Computed values

crystal & symmetry & method & remark & result \\
\hline
PbZnSnS$_3$ & No. 156 & PBEsol & doubtful: the cell is unstable against strain in DFT & stiffness matrix element C11 4.83 GPa; stiffness matrix element C12 111.2 GPa; stiffness matrix element C13 20.94 GPa; stiffness matrix element C33 27.49 GPa; stiffness matrix element C44 -61.25 GPa \\
ScZrSn & I4mm & PBEsol & doubtful: the cell is unstable against strain in DFT & stiffness matrix element C11 88.81 GPa; stiffness matrix element C12 118.5 GPa; stiffness matrix element C13 74.33 GPa; stiffness matrix element C33 111.1 GPa; stiffness matrix element C44 58.16 GPa \\
TaVGe & No. 129 & PET-OMAD-S (machine-learned potential) & doubtful: the cell is unstable against strain in DFT & stiffness matrix element C11 211.0 GPa; stiffness matrix element C12 225.0 GPa; stiffness matrix element C13 123.3 GPa; stiffness matrix element C33 336.5 GPa; stiffness matrix element C44 50.58 GPa \\
Ga$_5$N$_2$Sb$_3$ & No. 160 & PET-MAD-S 1.6 (machine-learned potential) & - & stiffness matrix element C11 12.11 GPa; stiffness matrix element C12 117.9 GPa; stiffness matrix element C13 48.35 GPa; stiffness matrix element C33 140.1 GPa; stiffness matrix element C44 22.37 GPa \\
TiTaSi & No. 129 & PBEsol & doubtful: the cell is unstable against strain in DFT & stiffness matrix element C11 182.8 GPa; stiffness matrix element C12 222.0 GPa; stiffness matrix element C13 84.01 GPa; stiffness matrix element C33 360.5 GPa; stiffness matrix element C44 68.97 GPa \\
LiZrRuP & No. 216 & SevenNet-0+D3(BJ) (machine-learned potential) & - & stiffness matrix element C11 156.5 GPa; stiffness matrix element C12 157.9 GPa; stiffness matrix element C44 -50.65 GPa \\
scandium tantalate & No. 88 & MACE-MPA-0 (machine-learned potential) & doubtful: the cell is unstable against strain in DFT & stiffness matrix element C11 -395.4 GPa; stiffness matrix element C12 854.7 GPa; stiffness matrix element C13 52.96 GPa; stiffness matrix element C33 194.5 GPa; stiffness matrix element C44 -49.19 GPa \\
Ba2InBiO6 & R-3 & PBEsol & doubtful: the cell is unstable against strain in DFT & stiffness matrix element C11 130.4 GPa; stiffness matrix element C12 170.0 GPa; stiffness matrix element C13 78.50 GPa; stiffness matrix element C33 203.7 GPa; stiffness matrix element C44 -7.68 GPa \\
Cd3Au2Zn & P4/mmm & PET-OMAD-S (machine-learned potential) & - & stiffness matrix element C11 89.33 GPa; stiffness matrix element C12 92.46 GPa; stiffness matrix element C13 89.34 GPa; stiffness matrix element C33 148.3 GPa; stiffness matrix element C44 37.57 GPa \\
CaMnF$_6$ & No. 166 & PBEsol & doubtful: the cell is unstable against strain in DFT & stiffness matrix element C11 33.61 GPa; stiffness matrix element C12 95.80 GPa; stiffness matrix element C13 54.92 GPa; stiffness matrix element C33 153.0 GPa; stiffness matrix element C44 17.94 GPa \\
AgCuZn4 & P4/mmm & PBEsol & doubtful: the cell is unstable against strain in DFT & stiffness matrix element C11 62.45 GPa; stiffness matrix element C12 103.1 GPa; stiffness matrix element C13 77.94 GPa; stiffness matrix element C33 117.6 GPa; stiffness matrix element C44 35.89 GPa \\
L21 MnRh$_2$Sb & - & SevenNet-l3i5 (machine-learned potential) & doubtful: the cell is unstable against strain in DFT & stiffness matrix element C11 151.7 GPa; stiffness matrix element C12 178.2 GPa; stiffness matrix element C44 78.59 GPa \\